tungsten disilicide (WSi$_2$) (space group #139), Pd on the Si site by PBEsol on r²SCAN geometries (remark: not checked against measurements; may not be converged with the cell's size) -> heat of solution of palladium (references: bulk Pd and bulk Si) 1.84 eV
amorphous 4:2:3 indium-gallium-zinc oxide, O atom (bonded to 2 In and 2 Zn; 2.87 Å from the defect) at an O vacancy with one H 3.5 Å away (charge -1; as H on metal; the missing O was bonded to 3 In and 1 Zn; the metals nearest to the vacant site are In at 1.9 Å, In at 2.2 Å, In at 2.2 Å, In at 2.4 Å and Zn at 2.9 Å) by DFT (r2SCAN) (remark: such values missed their lab check; a learned potential made the glass; it may ionize in a larger cell; metals trap two of the electrons, and in HSE06 such forms are almost never as stable as charge +1; the sign means little, as η is near 1) -> C_Q (e²qQ/h) of ¹⁷O -2.42 MHz, asymmetry parameter η of the electric field gradient tensor 0.91
unpassivated diamond (100) 2×1 with symmetric dimers, Cl atom (bonded to Hf; Cl-Hf 2.35 Å) of intact adsorbed HfCl4, coverage 0.99 per nm² by r²SCAN on r²SCAN+rVV10 geometries (remark: a lower magnetic state wasn't used) -> ground-state QTAIM charge of Cl -0.61 e, final-state Bader charge of Cl, including the core-hole charge 0.10 e, change in adsorbate Bader electron population from the ground state to the core-hole state (overestimates electron transfer) 0.29
second transition state in the aqueous cleavage of the Ge-H bond of GeH2(GeH3)-H (a cluster model of germanium) by OH⁻ with N(CH3)4⁺, 3 further explicit waters, etchant at 1 mol/L, its parts already together, direct path with no adduct; at this point: H transfer by ωB97M-V/SMD//B3LYP-D4 -> IAO charge on the central Ge atom 0.68 e, leaving H atom charge (IAO) -0.50 e
In-doped ZnSe (F-43m, 3.4×10²⁰ cm⁻³, 1.56% of Zn sites substituted), periodic array of neutral dopants, at the undoped r2SCAN lattice, no spin-orbit coupling by DFT (r2SCAN) (remark: the same calculation in HSE06 missed its lab check) -> calculated bandgap shift upon doping, measured between the host-like band edges -0.067 eV
amorphous 1:4:1 indium-gallium-zinc oxide, O atom (bonded to 1 In and 2 Ga; 3.98 Å from the defect) at interstitial H (charge -1; as H on metal; nearest metals Ga at 1.8 Å, In at 1.9 Å, Ga at 2.2 Å, Ga at 3.2 Å and Ga at 3.3 Å) by LAK on r²SCAN geometries (remark: such values missed their lab check; a learned potential made the glass; usually not the lowest form at this charge; includes a lasting rearrangement of the glass) -> C_Q (e²qQ/h) of ¹⁷O 5.00 MHz
amorphous 2:1:1 indium-gallium-zinc oxide, Ga atom (bonded to 4 O; 3.70 Å from the defect) at an O vacancy with one H 2.6 Å away (charge -1; as H on metal; the missing O was bonded to 3 In; the metals nearest to the vacant site are In at 1.7 Å, In at 1.8 Å, In at 2.3 Å, In at 3.1 Å and Ga at 3.4 Å) by HSE06 on r²SCAN geometries (remark: such values missed their lab check; a learned potential made the glass; it may ionize in a larger cell; metals trap two of the electrons, and in HSE06 such forms are almost never as stable as charge +1) -> quadrupole interaction constant C_Q of the ⁷¹Ga nucleus 22.5 MHz
adsorbed ruthenium cluster of 3 atoms on clean InP(110), lowest form found, including any reaction with the surface by r²SCAN+rVV10 (remark: this method missed its lab check; an atom lies within the surface; it reacts with the surface, and a lower structure may well be missing) -> E$_b$ = [n E$_{adatom}$/slab − E$_{cluster}$/slab − (n − 1) E$_{slab}$]/n 0.88 eV, formation energy per metal atom (reference: bulk metal) 0.90 eV